crystal & symmetry & case & functional & result \\
\hline
ordered Sn0.5625Si0.4375 & Cm & +3.6% (001) biaxial strain, out-of-plane dimension fixed & PBEsol & mean NN distance 2.627 angstrom; shortest Si–neighbor distance in the first coordination shell 2.470 angstrom; maximum first-shell Si–neighbour separation r_max 2.714 angstrom \\
Zn5Hg2SeTe6 & Imm2 & fixed Cd5Hg2SeTe6 cell & r2SCAN & mean NN distance 2.754 angstrom; average distance from the Zn site to its 4 nearest neighbors 2.766 angstrom \\
Ag3Cu3Sn2 & Amm2 & +1.6% biaxial strain in the (001) plane, other dimensions held & PBEsol & mean NN distance 2.729 angstrom; shortest Ag–neighbor distance in the first coordination shell 2.745 angstrom; maximum first-shell Ag–neighbour separation r_max 3.075 angstrom \\
Ga8Te3Se3S2 & P3m1 & - & PBE+D3(BJ) & mean NN distance 2.487 angstrom; lattice parameter a 3.857 angstrom; unit-cell edge length c 32.13 angstrom; average distance from the Ga site to its 4 nearest neighbors 2.510 angstrom \\
ordered Mg0.375Zn0.625O & P3m1 & applied [11-20]–[0001] shear of +3% & PBEsol & mean NN distance 1.969 angstrom; shortest O–neighbor distance in the first coordination shell 1.960 angstrom; maximum first-shell O–neighbour separation r_max 1.990 angstrom \\
MnFe2Pt4Ni5 & Pmm2 & +2% biaxial strain in the (100) plane, other dimensions held & LDA & mean NN distance 2.565 angstrom; shortest Fe–neighbor distance in the first coordination shell 2.525 angstrom; maximum first-shell Fe–neighbour separation r_max 2.719 angstrom \\
Hf2Au & I4/mmm & +1.5% (001) biaxial strain, out-of-plane dimension fixed & PBEsol & mean NN distance 2.967 angstrom; shortest Au–neighbor distance in the first coordination shell 2.967 angstrom; maximum first-shell Au–neighbour separation r_max 3.257 angstrom \\
Bi2SbAsSe3Te3 & - & sheet, -1% biaxial strain in its plane & PBEsol & mean NN distance 2.809 angstrom; thickness d from the bottommost to the topmost atom 7.364 angstrom; shortest Bi–neighbor distance in the first coordination shell 2.820 angstrom; maximum first-shell Bi–neighbour separation r_max 3.234 angstrom \\
CaPb3I8 & - & 2D sheet, +3% in-plane biaxial strain & PBE & mean NN distance 3.238 angstrom; thickness d from the bottommost to the topmost atom 3.582 angstrom; shortest Pb–neighbor distance in the first coordination shell 3.294 angstrom; maximum first-shell Pb–neighbour separation r_max 3.299 angstrom \\
Hg6S5Se & P3m1 & fixed Cd6S5Se cell & PBEsol & mean NN distance 2.534 angstrom; average distance from the Hg site to its 4 nearest neighbors 2.545 angstrom \\
TiNb7 & P2/m & fixed TiMo7 cell & r2SCAN & mean NN distance 2.705 angstrom; average distance from the Nb site to its 8 nearest neighbors 2.732 angstrom \\
Si2GeSn & R3m & -1.5% uniaxial strain along [11-20], other dimensions held & PBE & mean NN distance 2.461 angstrom; shortest Ge–neighbor distance in the first coordination shell 2.407 angstrom; maximum first-shell Ge–neighbour separation r_max 2.582 angstrom \\
Ga2Al2N3As & P3m1 & applied [0001]–[1-100] shear of +3.6% & PBE & mean NN distance 1.992 angstrom; shortest Ga–neighbor distance in the first coordination shell 1.985 angstrom; maximum first-shell Ga–neighbour separation r_max 2.031 angstrom \\
WO3 & P-42_1m & +2% (001) biaxial strain, out-of-plane dimension fixed & PBE & mean NN distance 1.812 angstrom; shortest W–neighbor distance in the first coordination shell 1.805 angstrom; maximum first-shell W–neighbour separation r_max 2.140 angstrom \\
FeAsS & P21/c & -3% biaxial strain in the (100) plane, other dimensions held & LDA & mean NN distance 2.159 angstrom; shortest As–neighbor distance in the first coordination shell 2.272 angstrom; maximum first-shell As–neighbour separation r_max 2.344 angstrom \\
LiBSiO4 & I-4 & fixed LiBGeO4 cell & PBE & mean NN distance 1.606 angstrom; average distance from the Si site to its 4 nearest neighbors 1.655 angstrom \\
2H-SiC & P63mc & -1.5% uniaxial strain along [11-20], other dimensions held & PBEsol & mean NN distance 1.871 angstrom; shortest C–neighbor distance in the first coordination shell 1.871 angstrom; maximum first-shell C–neighbour separation r_max 1.893 angstrom \\
Ca3Ti2SnO9 & P4/mmm & fixed Pb3Ti2SnO9 cell & PBEsol & mean NN distance 2.117 angstrom; average distance from the Ca site to its 12 nearest neighbors 2.811 angstrom \\
Be3MgO4 & I-42m & -1.5% (100) biaxial strain, out-of-plane dimension fixed & r2SCAN & mean NN distance 1.676 angstrom; shortest O–neighbor distance in the first coordination shell 1.637 angstrom; maximum first-shell O–neighbour separation r_max 1.673 angstrom \\
SnO2 & P4_2/mnm & fixed WO2 cell & PBE & mean NN distance 1.979 angstrom; average distance from the Sn site to its 6 nearest neighbors 2.015 angstrom \\
MnP-type FeAs & Pnma & +2.4% (010) biaxial strain, out-of-plane dimension fixed & PBE & mean NN distance 2.373 angstrom; shortest Fe–neighbor distance in the first coordination shell 2.373 angstrom; maximum first-shell Fe–neighbour separation r_max 2.556 angstrom \\
Bi2MnFeO6 & R3 & +3% (0001) biaxial strain, out-of-plane dimension fixed & PBEsol & mean NN distance 2.042 angstrom; shortest O–neighbor distance in the first coordination shell 1.954 angstrom; maximum first-shell O–neighbour separation r_max 2.150 angstrom \\
BaSrHf2O6 & P4/mmm & +1.6% (110) biaxial strain, out-of-plane dimension fixed & PBEsol & mean NN distance 2.234 angstrom; shortest O–neighbor distance in the first coordination shell 2.068 angstrom; maximum first-shell O–neighbour separation r_max 2.104 angstrom \\
AlBNAs & Cm & fixed AlBNP cell & r2SCAN+rVV10 & mean NN distance 1.746 angstrom; mean distance between the As site and its first-shell neighbors 1.991 angstrom \\
2H-GaAs & - & +1.5% (0001) biaxial strain, out-of-plane dimension fixed & PBEsol & mean NN distance 2.486 angstrom; shortest Ga–neighbor distance in the first coordination shell 2.486 angstrom; maximum first-shell Ga–neighbour separation r_max 2.489 angstrom \\
ordered SnS1.5Se0.5 & Imm2 & uniaxial strain ∥ [100]: +2.4%, transverse dimensions constant & r2SCAN & mean NN distance 2.603 angstrom; shortest Sn–neighbor distance in the first coordination shell 2.576 angstrom; maximum first-shell Sn–neighbour separation r_max 2.709 angstrom \\
PbHgSe2 & - & 2D sheet, +1.5% in-plane biaxial strain & r2SCAN & mean NN distance 2.725 angstrom; thickness d from the bottommost to the topmost atom 5.070 angstrom; shortest Hg–neighbor distance in the first coordination shell 2.595 angstrom; maximum first-shell Hg–neighbour separation r_max 2.595 angstrom \\
NbSn2 & Fddd & uniaxial strain ∥ [010]: +1%, transverse dimensions constant & LDA & mean NN distance 2.861 angstrom; shortest Nb–neighbor distance in the first coordination shell 2.829 angstrom; maximum first-shell Nb–neighbour separation r_max 2.930 angstrom \\
PtAsF & - & 2D sheet, uniaxial strain εyy = +1.5%, y in-plane and ⊥ shortest lattice vector & PBEsol & mean NN distance 2.333 angstrom; thickness d from the bottommost to the topmost atom 2.533 angstrom; shortest Pt–neighbor distance in the first coordination shell 2.304 angstrom; maximum first-shell Pt–neighbour separation r_max 2.398 angstrom; lateral strain ε_lat (in-plane) -0.596 % \\
WVSe2Te2 & - & 2D sheet, fixed WMoSe2Te2 cell & PBEsol & mean NN distance 2.571 angstrom; thickness d from the bottommost to the topmost atom 3.864 angstrom; average distance from the V site to its 8 nearest neighbors 2.655 angstrom \\
CdSnPSb & R3m & fixed CdGePSb cell & PBEsol & mean NN distance 2.530 angstrom; average distance from the Sn site to its 4 nearest neighbors 2.595 angstrom \\
ordered Zr0.5Ti0.5Ge & R-3m & uniaxial strain ∥ [0001]: +1.6%, transverse dimensions constant & PBE & mean NN distance 2.655 angstrom; shortest Ti–neighbor distance in the first coordination shell 2.625 angstrom; maximum first-shell Ti–neighbour separation r_max 2.625 angstrom \\